{"compound": "RhF4 adsorbed on Al/Rh-terminated RhAl(110) precovered with 7.9 C per nm²", "system": "1.01 nm² cell", "method": "rev-vdW-DF2", "remark": "the surface itself rearranges; the layer rearranges into a lower form than its reference; the layer has a lower arrangement that the search missed; may include a further rebuilding of the surface; the layer is metastable", "net Bader charge of the adsorbate [e]": -2.44, "adsorption-induced work function shift Δφ [eV]": 0.46, "upper end of the adsorbate's harmonic vibrational spectrum [cm-1]": 486}
{"compound": "thermal atomic layer deposition of iridium from Ir(cod)Cp and O3 on the Ir(111) surface", "system": "doses: 10 Pa for 2 s then 100 Pa for 10 s, with 5 s purges, cod: 1,5-cyclooctadiene", "method": "a mean-field microkinetic model on rev-vdW-DF2 (worse than guessing on published processes)", "remark": "this model missed its lab check; the model has no sink for the precursor's carbon, so any that stays limits growth; saturation is unsure, as dense layers rebuild the surface; etching, with solid C favoured; that may be false, as this functional puts deposition too far uphill; the cycles swing, perhaps falsely, and their mean is taken; etching may be this functional's error", "net GPC (Ir, 400 °C) [atoms/nm²]": -1.6}
{"compound": "gas-phase Rh(C2H4)2(acac) + CH3OH oxidative addition yielding RhH(C2H4)2(CH3O)(acac)", "system": "acac: acetylacetonate", "method": "ωB97X-D3(BJ)", "activation entropy at 298 K and 1 bar relative to the separated reactants on the singlet surface [J/(mol K)]": -164.5, "zero-point energy correction to the activation enthalpy from separated reactants (singlet pathway) [kJ/mol]": -5.1}
{"compound": "thermal ALD of ScSi on Sc/Si-terminated ScSi(010) (axes c < a < b) from Sc(MeCp)3, then SiH2Cl2", "system": "doses: 10 Pa for 2 s then 100 Pa for 10 s, with 5 s purges", "method": "a mean-field microkinetic model on rev-vdW-DF2 (worse than guessing on published processes)", "remark": "this model missed its lab check; the model has no silicide that is richer in Si; growth from the precursor alone may be false; the precursor already loosens a ligand as it lands; the model has no sink for the precursor's carbon, so any that stays limits growth; no growth of ScSi, with solid SiC favoured; that may be false, as this functional puts deposition too far uphill", "net GPC (Sc, 200 °C) [atoms/nm²]": 0.00, "net GPC (Sc, 300 °C) [atoms/nm²]": 0.00}
{"compound": "Si2Cl6 adsorbed on Si-terminated CoSi2(111) precovered with 2.7 (EtCp) per nm²", "system": "in-plane cell area 1.49 nm²", "method": "r2SCAN+rVV10//rev-vdW-DF2", "remark": "the same calculation in rev-vdW-DF2 missed its lab check on clean surfaces", "adsorption energy, with more negative values meaning stronger binding [eV]": -0.46}
{"compound": "monoclinic ZrO2", "system": "vanadium dopant on a Zr site, net magnetization 1 μB (q = 0), 2 μB (q = -1)", "method": "HISS", "remark": "the carrier changes its orbital on the way; such barriers missed their lab check, and real ones can be far lower", "Marcus barrier height for electron trapping at the defect with charge 0 [eV]": 0.77}
{"compound": "a-InGaZnO (In:Ga:Zn = 3:1:2)", "system": "O atom (bonded to 2 In and 2 Zn; 3.24 Å from the defect) at interstitial H (charge +1; as a hydroxyl; nearest metals Zn at 2.3 Å, Zn at 2.5 Å, Zn at 2.8 Å, Ga at 3.1 Å and Zn at 3.1 Å)", "method": "HSE06 on r2SCAN geometries", "remark": "such values missed their lab check; a learned potential made the glass; the sign means little, as η is near 1", "C_Q(¹⁷O) [MHz]": -1.81}
{"compound": "B1 MgO", "system": "F dopant on an O site neighboring a Mg monovacancy (FO–VMg), charge +1, spin 1, about Cs symmetry, nucleus: O with 6 Mg at 2.05 to 2.14 Å, 5.91 Å from the atom with the most spin", "method": "r2SCAN on HSE06 geometries", "remark": "HSE06, which gave the structure, may spread the hole too far; in a test radical the isotropic part was over 25% off the all-electron value", "isotropic hyperfine interaction with the oxygen-17 nucleus [MHz]": -1.85, "A_dip(¹⁷O) (A∥ = A_iso + 2A_dip) [MHz]": -3.04}
{"compound": "wz-ZnS with a cation-site Ca concentration of 41.7%", "system": "unstressed, disorder represented by a single Zn28Ca20S48 quasirandom cell", "method": "DFT-PBEsol", "remark": "not checked against measurements", "open-circuit LA velocity along c, v_L^D [km/s]": 4.78}
{"compound": "amorphous ternary oxide containing indium and gallium in a mole ratio of 1 to 2", "system": "Ga atom (bonded to 4 O at 1.83 to 1.87 Å) (the higher in coupling of 2 such), defect-free, melt-quenched sample 7", "method": "HSE06 on r2SCAN geometries", "remark": "such values missed their lab check; a learned potential made the glass", "⁷¹Ga QCC (C_Q) [MHz]": 12.2}
{"compound": "diamond-cubic Ge", "space_group": "Fd-3m", "system": "Al on Ge's site next to interstitial H, at the measured lattice, charge 0, Cs symmetry, local vibrational mode: the highest of 5, an asymmetric Ge-H-Al stretch", "method": "DFT-r2SCAN", "remark": "the cell may be too small", "fraction of the mode's kinetic energy localized on the defect's H atom": 0.99, "tilt of the defect H atom's oscillation direction away from ⟨111⟩ [deg]": 2}
{"compound": "TaF5* ⟶ TaF4* + F* on a 15.7 nm⁻² F-precovered, Si-terminated TaSi2(10-12) surface", "system": "in-plane cell area 1.53 nm²", "method": "optB88-vdW//rev-vdW-DF2", "remark": "the same calculation in rev-vdW-DF2 missed its lab check on clean surfaces' barriers; the surface itself rearranges; the layer rearranges into a lower form than its reference; an adsorbed state may be short-lived; it may split as it lands; the layer has a lower arrangement that the search missed; counts from the reactant's rearranged layer; the search may have missed a lower arrangement of the layer; may include a further rebuilding of the surface", "barrier height from the adsorbed reactant to the transition state [eV]": 0.56}